First-principles data

cubic cobalt disilicide (Fm-3m, cubic), freestanding 0.61-nm-thick (111)-oriented thin film, 6 atomic layers, both faces Si-terminated and cut 0.77 Å above the next Co layer, with 8.2 F atoms/nm² adsorbed in an ordered layer on the top face by r²SCAN -> relaxed d_1,2 (top layer = 1) 0.653 Å, relaxed d_2,3 (top layer = 1) 0.572 Å, relaxed d_3,4 (top layer = 1) 1.672 Å
orthorhombic titanium disilicide (Fddd, orthorhombic), freestanding 1.07-nm-thick (001)-oriented thin film, with a the shortest axis and c the longest, 5 atomic layers, with 5.1 F atoms/nm² adsorbed in an ordered layer on the top face by r²SCAN -> relaxed d_1,2 (top layer = 1) 2.161 Å, relaxed d_2,3 (top layer = 1) 2.143 Å, relaxed d_3,4 (top layer = 1) 2.143 Å
cubic elemental tantalum (Im-3m, cubic), freestanding 0.5-nm-thick (100)-oriented thin film, 3 atomic layers by r²SCAN -> relaxed d_1,2 (top layer = 1) 1.424 Å, relaxed d_2,3 (top layer = 1) 1.424 Å
Ru (P63/mmc), free-standing 1.17 nm thick (10-10) film, 10 atomic layers, both faces Ru-terminated and cut 0.78 Å above the next layer, with 8.7 O atoms/nm² adsorbed in an ordered layer on the top face by r²SCAN (remark: magnetic here, unlike the bulk, perhaps spuriously) -> relaxed d_1,2 (top layer = 1) 0.751 Å, relaxed d_2,3 (top layer = 1) 1.579 Å, relaxed d_3,4 (top layer = 1) 0.740 Å
cubic cobalt monoaluminide (Pm-3m, cubic), freestanding 1.22-nm-thick (111)-oriented thin film, 15 atomic layers, both faces Al-terminated by GGA-PBEsol -> relaxed d_1,2 (top layer = 1) 0.882 Å, relaxed d_2,3 (top layer = 1) 0.651 Å, relaxed d_3,4 (top layer = 1) 0.934 Å
Ir (Fm-3m), free-standing 1.16 nm thick (100) film, 6 atomic layers, with 6.7 H atoms/nm² adsorbed in an ordered layer on the top face by r²SCAN -> relaxed d_1,2 (top layer = 1) 1.844 Å, relaxed d_2,3 (top layer = 1) 1.934 Å, relaxed d_3,4 (top layer = 1) 1.937 Å
cubic nickel disilicide (Fm-3m, cubic), freestanding 0.38-nm-thick (110)-oriented thin film, 2 atomic layers by r²SCAN -> relaxed d_1,2 (top layer = 1) 1.861 Å
tetragonal titanium trialuminide (I4/mmm, tetragonal), freestanding 0.69-nm-thick (112)-oriented thin film, D022 structure, 3 atomic layers by r²SCAN (remark: magnetic here, unlike the bulk, perhaps spuriously) -> relaxed d_1,2 (top layer = 1) 2.288 Å, relaxed d_2,3 (top layer = 1) 2.288 Å
Rh (Fm-3m), free-standing 0.67 nm thick (110) film, 5 atomic layers, with 9.8 F atoms/nm² adsorbed in an ordered layer on the top face by r²SCAN (remark: magnetic here, unlike the bulk, perhaps spuriously) -> relaxed d_1,2 (top layer = 1) 1.313 Å, relaxed d_2,3 (top layer = 1) 1.283 Å, relaxed d_3,4 (top layer = 1) 1.475 Å
hexagonal tantalum(III) nitride (P-6m2, hexagonal), freestanding 1.76-nm-thick (11-20)-oriented thin film, 12 atomic layers by r²SCAN (remark: magnetic here, unlike the bulk, perhaps spuriously) -> relaxed d_1,2 (top layer = 1) 1.339 Å, relaxed d_2,3 (top layer = 1) 1.495 Å, relaxed d_3,4 (top layer = 1) 1.466 Å
hexagonal tantalum disilicide (P6222, hexagonal), freestanding 0.44-nm-thick (0001)-oriented thin film, 2 atomic layers by r²SCAN -> relaxed d_1,2 (top layer = 1) 2.165 Å
cubic copper (Fm-3m, cubic), freestanding 0.54-nm-thick (100)-oriented thin film, 3 atomic layers by r²SCAN -> relaxed d_1,2 (top layer = 1) 1.744 Å, relaxed d_2,3 (top layer = 1) 1.744 Å
orthorhombic nickel monosilicide (Pnma, orthorhombic), freestanding 1.17-nm-thick (010)-oriented thin film, 7 atomic layers, with 3.5 F atoms/nm² adsorbed in an ordered layer on the top face by r²SCAN -> relaxed d_1,2 (top layer = 1) 1.518 Å, relaxed d_2,3 (top layer = 1) 1.656 Å, relaxed d_3,4 (top layer = 1) 1.655 Å
cubic scandium trialuminide (Pm-3m, cubic), freestanding 1.18-nm-thick (111)-oriented thin film, 5 atomic layers, with 3.5 F atoms/nm² adsorbed in an ordered layer on the top face by r²SCAN -> relaxed d_1,2 (top layer = 1) 2.382 Å, relaxed d_2,3 (top layer = 1) 2.377 Å, relaxed d_3,4 (top layer = 1) 2.383 Å
cubic platinum (Fm-3m, cubic), freestanding 0.45-nm-thick (111)-oriented thin film, 2 atomic layers by GGA-PBEsol -> relaxed d_1,2 (top layer = 1) 2.283 Å
tetragonal copper dialuminide (I4/mcm, tetragonal), freestanding 0.5-nm-thick (100)-oriented thin film, 5 atomic layers, both faces Al-terminated and cut 1.09 Å above the next Al layer by r²SCAN -> relaxed d_1,2 (top layer = 1) 1.034 Å, relaxed d_2,3 (top layer = 1) 1.030 Å, relaxed d_3,4 (top layer = 1) 1.030 Å